Simulation summary

## alpha-tin(II) oxide (P4/nmm), F-N pair (F(O)–N(O)), charge 0, atom: Sn with 1 N at 2.16 Å, 2 O at 2.17 to 2.29 Å and 1 F at 2.44 Å, 2.2 Å from the defect
HSE06 ΔSCF on r2SCAN geometries results
remark: such values missed their lab check, which had only other elements
core-level Sn 3d binding-energy shift (relative to the perfect crystal): -0.17 eV